Computed values

Q: What does PET-OMat-S (machine-learned potential) give for Ge2Sb2Te5 in Cm?
A: The formation energy is -0.1 eV atom⁻¹.
Experimentally, Ge2Sb2Te5 (layered tetradymite-like, P-3m1) has a formation enthalpy of -96.16 kJ/mol (298 K, silver-saturated, extrapolated from 455-505 K, EMF of galvanic cells).

Task: estimate the BLYP result for SrHgBr$_{3}$ in R3c (remark: doubtful: it includes the strain energy of another functional's geometry).
Answer: formation energy -1.3 eV atom⁻¹

Task: estimate the MACE-MPA-0 (machine-learned potential) result for SrTaRu$_{2}$Si$_{2}$ in P4mm.
Answer: elastic stiffness constant C$_{44}$ 25.88 GPa, Poisson's ratio ν$_{H}$ in the Hill approximation 0.296, aggregate compressional wave velocity V$_{P}$ 3.979 km/s, isotropic aggregate V$_{S}$ 2.142 km/s and Debye temperature Θ$_{D}$ from the average sound velocity 263.2 K

Q: What does r2SCAN meta-GGA give for SrMn$_{2}$BiO$_{6}$ in I4mm (ε_[100] = -1.2%, uniaxial)?
A: The lattice parameter c is 7.822 Å, the crystallographic density D$_{x}$ is 7.235 g/cm³, the average distance from each atom to its closest neighbor is 2.027 Å, the shortest Sr–neighbor distance in the first coordination shell is 2.676 Å, the longest Sr–neighbour distance in the first coordination sphere is 2.818 Å and the strain averaged over the two transverse directions is 0.310 %.

Task: estimate the SevenNet-0 (machine-learned potential) result for GaSb (+2% (001) biaxial strain).
Answer: min. optical phonon freq. at Γ (imag. as negative) 175.6 cm-1

Task: estimate the DFT (PBE) result for BaGeO3 in Amm2.
Answer: bulk modulus K 60 GPa

Task: estimate the HSE06@PBE result for 3R-WS$_{2}$ in R3m (-3.6% (0001) biaxial strain).
Answer: calculated VBM–CBM gap 1.5 eV
Experimentally, unstrained WS2 (3R, R3m) has an optical gap of 2.07 eV.

Q: What does HSE06@PBE give for a 2D slab of BiSb$_{3}$Te$_{6}$?
A: The electron affinity χ is 4.0 eV.

Q: What does PBE0@PBE give for PbZnSe$_{2}$ in P3m1 (P = 2 GPa)?
A: The calculated VBM–CBM gap is 1.7 eV.

Task: estimate the PET-OMat-S (machine-learned potential) result for RuPdNi2Ge4 in Pm.
Answer: V/N 15 Å³/atom

Task: estimate the PBE0@PBE result for In$_{8}$P$_{7}$As in R3 (ε_[0001] = -2.4%, uniaxial) (remark: doubtful: the step to a band edge, which was taken from another method's bands, may not hold here).
Answer: calculated lowest direct band-gap energy E$_{dir}$ 0.453 eV

Task: estimate the vdW-DF-cx result for TiWN$_{2}$ in Pmm2.
Answer: formation energy -1.5 eV atom⁻¹